{"compound": "CO2 (carbon dioxide)", "space_group": "Fm-3m", "method": "rev-vdW-DF2", "ΔHf [eV atom⁻¹]": 2.06}
{"compound": "PdTe6Br2", "space_group": "P-1", "method": "rev-vdW-DF2", "ΔHf [eV atom⁻¹]": -0.19}
{"compound": "NpCuPO", "space_group": "P4/nmm", "system": "uniaxially strained by +2.4% along [001], zero transverse strain", "method": "DFT (r2SCAN)", "calculated bandgap [eV]": 0.00}
{"compound": "Sc-Pt-Cu-Tl compound ScPtCuTl", "space_group": "F-43m", "method": "vdW-DF3-opt1", "volume per atom [Å³ per atom]": 17.2}
{"compound": "SrTa2O6 (strontium metatantalate)", "space_group": "P-31m", "system": "(10-10) biaxial strain, ε = +2.4%", "method": "hybrid DFT (HSE06)", "remark": "doubtful", "electron effective mass [mₑ]": 1.46}
{"compound": "Fe-Co-Ga compound Fe5CoGa2", "space_group": "Pbam", "method": "DFT (PBEsol)", "R at 589 nm [%]": 68.00, "refractive index at 589 nm": 2.513, "k at 589 nm": 4.367, "refractive index at 193 nm": 1.522, "k at 193 nm": 2.015}
{"compound": "magnesium manganese molybdenum oxide MgMnMo2O8", "space_group": "P2", "system": "(010) biaxial strain, ε = +1%", "method": "DFT (r2SCAN)", "electron effective mass [mₑ]": 1.55}
{"compound": "BaCaRuAlO6", "space_group": "F-43m", "method": "r2SCAN+SOC", "remark": "not the ground state", "net magnetization [μ_B/atom]": 0.30}
{"compound": "YPdHg", "space_group": "P-62m", "system": "on the lattice of YPdTl", "method": "DFT (r2SCAN)", "calculated bandgap [eV]": 0.00}
{"compound": "NiAl2", "space_group": "C2/m", "system": "+1.5% biaxial strain in the (100) plane", "method": "DFT (PBEsol)", "volume per atom [Å³ per atom]": 13.6}
{"compound": "Zn5HgS4Se2", "space_group": "P3m1", "method": "DFT (PBEsol)", "ΔHf [eV atom⁻¹]": -0.64}
{"compound": "GeF4 (tetrafluorogermane)", "space_group": "I-43m", "system": "pressure: 3 GPa", "method": "DD-r2SCANH", "photon energy at which the absorption coefficient reaches 10 μm⁻¹ [eV]": 12.30, "R at 589 nm [%]": 2.023, "refractive index at 589 nm": 1.332, "k at 589 nm": 0.000, "refractive index at 193 nm": 1.363, "k at 193 nm": 0.000}
{"compound": "C24H20O4", "space_group": "P2_1/c", "method": "rVV10", "remark": "without LO-TO splitting", "top zone-centre optical mode [cm⁻¹]": 3175}
{"compound": "Ti-Mo compound Ti2Mo5", "space_group": "C2/m", "method": "r2SCAN+SOC", "N(E) within ~0.2 eV of EF [states/eV per atom]": 0.730}
{"compound": "Ta-Pd-Ni-Al compound Ta2PdNi3Al2", "space_group": "P3m1", "method": "PET-OMat-S (machine-learned potential)", "remark": "without LO-TO splitting", "top zone-centre optical mode [cm⁻¹]": 369}
{"compound": "Bi2VAsO8", "space_group": "I-4", "system": "using the Y2VAsO8 cell parameters", "method": "hybrid DFT (HSE06)", "calculated min. direct gap [eV]": 3.369, "median energy of optical transitions [eV]": 7.852}
{"compound": "CoSi4O10", "space_group": "P4/ncc", "method": "LDA+U", "net magnetization [μ_B/atom]": 0.20}
{"compound": "MgCd3SSe3", "space_group": "P3m1", "system": "(0001) biaxial strain, ε = -1.5%", "method": "hybrid DFT (HSE06)", "strain perpendicular to the (0001) plane [%]": 1.316}
{"compound": "C2H4FNS", "space_group": "P-1", "method": "DFT-LDA", "calculated min. direct gap [eV]": 2.797}
{"compound": "gold cobalt tin sulfide Au4CoSn2S7", "space_group": "C2", "method": "DFT (r2SCAN)", "remark": "not the ground state", "ΔHf [eV atom⁻¹]": -0.27}
{"compound": "U-Fe-Al compound UFeAl", "space_group": "P-62m", "method": "DFT-LDA", "N(E) within ~0.2 eV of EF [states/eV per atom]": 1.838, "largest on-site spin moment [μB]": 0.000}
{"compound": "TlSe-type InGaTe2", "method": "DFT (r2SCAN)", "volume per atom [Å³ per atom]": 30.9}
{"compound": "copper zirconium tin telluride Cu4ZrSnTe6", "space_group": "Cm", "method": "MACE-MPA-0 (machine-learned potential)", "lowest zone-center optical phonon frequency (negative if imaginary) [cm⁻¹]": 29.28}
{"compound": "Co-Pt-Cu compound CoPtCu5", "space_group": "Cm", "method": "DFT-LDA", "N(E) within ~0.2 eV of EF [states/eV per atom]": 0.735, "electron spin polarization in an energy window around EF [%]": -52.46, "largest on-site spin moment [μB]": 1.446}